Computed values

Compound & Space group & System & Method & Remark & Result \\
\hline
SnSi$_4$C$_3$Ge$_2$ & No. 156 & - & DFT-PBE & - & DOS within ~0.4 eV of E$_F$ 0.162 states/eV per atom \\
ordered Al$_{0.5}$In$_{0.5}$ & No. 123 & - & DFT (LDA) & doubtful & DOS within ~0.4 eV of E$_F$ 0.420 states/eV per atom \\
VOCl & - & chlorine-site selenium (Se$_{Cl}$) in a sheet, 25% Se doping & DFT (LDA) & - & DOS within ~0.4 eV of E$_F$ 0.712 states/eV per atom; spin polarisation near the Fermi level 84.02 %; total spin moment per cell 6.979 Bohr magnetons; maximum local spin moment 1.792 Bohr magnetons \\
TaNb$_2$C$_3$ & No. 139 & neutral carbon-on-niobium antisite defect (C$_{Nb}$), 30 atoms per supercell & SCAN & - & DOS within ~0.4 eV of E$_F$ 0.272 states/eV per atom \\
Au$_5$CuSn$_6$ & No. 164 & neutral vacancy on the tin sublattice (V$_{Sn}$) (site 1 of 3), 36 atoms per supercell & DFT-r2SCAN & - & DOS within ~0.4 eV of E$_F$ 0.347 states/eV per atom \\
MoCrB$_4$ & No. 166 & boron-site phosphorus (P$_{B}$) (site 4 of 4), 12.5% P doping & DFT-PBE & - & DOS within ~0.4 eV of E$_F$ 0.476 states/eV per atom \\
ordered Ge$_{0.25}$Si$_{0.75}$ & No. 148 & neutral vacancy on the germanium sublattice (V$_{Ge}$), 32 atoms per supercell & BLYP & - & DOS within ~0.4 eV of E$_F$ 0.201 states/eV per atom \\
TiTaSi$_4$ & No. 22 & - & optB86b-vdW & - & DOS within ~0.4 eV of E$_F$ 0.281 states/eV per atom \\
Si$_3$GeSn$_2$ & No. 156 & - & PW91 & doubtful & DOS within ~0.4 eV of E$_F$ 0.090 states/eV per atom \\
YSc$_7$N$_8$ & No. 12 & nitrogen-site oxygen (O$_{N}$) (site 3 of 4), 12.5% O doping & AM05 & - & DOS within ~0.4 eV of E$_F$ 0.106 states/eV per atom \\
LiCo6P4 & P-6m2 & - & SCAN & - & DOS within ~0.4 eV of E$_F$ 0.498 states/eV per atom \\
ScOs2 & P63/mmc & - & DFT-r2SCAN & - & DOS within ~0.4 eV of E$_F$ 0.849 states/eV per atom \\